DFT results

formula, symmetry, method, result
SrAg2GeO4, I222, r²SCAN shifted to the HSE06 gap, static refractive index n(0) 2.04; electronic part of the relative permittivity (ε_el) 4.15; optical constant n at 589 nm 2.13; double refraction at long wavelengths 0.034; double refraction for 589 nm light 0.076; direct absorption edge (α = 1 μm⁻¹) 2.43 eV
NiAsO₂, #1, r²SCAN+U, shear elastic modulus 36.2 GPa; elastic modulus (E) 94.8 GPa; Poisson ratio 0.31; density 5.13 g cm⁻³; bulk modulus (K) 76.8 GPa; elastic anisotropy (universal index) 0.91
BaCuSi₂As₃, #62, r2SCAN, avg. Bader vol. (Ba) 27.7 Å^3; avg. Bader vol. (Cu) 15.0 Å^3; avg. Bader vol. (Si) 13.8 Å^3; avg. Bader vol. (As) 30.5 Å^3
SrZnSbF, #129, r2SCAN, density-of-states mass of conduction electrons 0.40 m0; effective conduction band density of states (300 K) 6.4e+18 cm^-3; energy separation to the next conduction band 1.45 eV; valence-band hole effective mass 0.39 m0; DOS effective mass m*_DOS (holes) 3.8 m0; valence band effective density of states N_v at 300 K 1.9e+20 cm^-3
Hf₄Mo₂C₃As₃, #15, r2SCAN, density of states at the Fermi energy including spin-orbit interaction 0.27 per eV per atom
CoMn₂O₄, #1, HSE06, calculated E_gap 2.04 eV
Ba₃Pd₄Sn₂, #12, r2SCAN, electric field gradient V_zz at Sn 4.27 ×10²¹ V/m²; asymmetry parameter of the electric field gradient at Sn 0.12
C₅H₃Br₂Cl₂HgN, #14, r²SCAN+rVV10, number of electrons in occupied 5d states per Hg atom 9.9; VBM-referenced center of mass of the occupied Hg 5d partial DOS -5.41 eV; number of electrons in occupied 2p states per C atom 2.7; VBM-referenced center of mass of the occupied C 2p partial DOS -5.26 eV; number of electrons in occupied 2p states per N atom 3.5; VBM-referenced center of mass of the occupied N 2p partial DOS -4.07 eV
SrTi₄N₆, #63, r²SCAN shifted to the HSE06 gap, static refractive index n(0) 3.42; electronic part of the relative permittivity (ε_el) 11.7; optical constant n at 589 nm 3.61; double refraction at long wavelengths 0.259; double refraction for 589 nm light 0.402; direct absorption edge (α = 1 μm⁻¹) 1.42 eV
Ca5AgGa4, P4/mmm, r2SCAN, calculated E_gap 0.00 eV
MnFe2SnC, C2/m, r2SCAN, bulk resistivity times mean free path along the axis where the product is largest 45.1 ×10⁻¹⁶ Ω m²
TiRuRh₆, #123, r2SCAN, small-sphere absorption in water over the 400–700 nm range 6.7 μm²/μm³; small-sphere absorption in water over the 700–1350 nm range 2.3 μm²/μm³
ScMn₂B₄, #71, r2SCAN, unscreened intraband plasma energy 3.04 eV; smallest principal Drude plasma energy ħω_p 1.72 eV; lowest plasmon energy 22.07 eV; α_s (opaque sample) 46 %; fraction of daylight transmitted by a 10-nm-thick film 24 %; energy width ΔE of the hyperbolic window 0.00 eV
Pb₂VO₂(SeO₃)₂Cl, #4, r2SCAN, pressure derivative of the band gap -79.1 meV/GPa; calculated slope of E_g versus the natural logarithm of volume 3.10 eV; calculated dE_g^dir/d ln V 3.04 eV; bulk modulus (K) 39.1 GPa
La₄In₃Sn, #25, r2SCAN, total magnetic moment per atom 0.20 μB per atom
ErNi4P2, P42/mnm, r2SCAN, bulk elastic modulus 187 GPa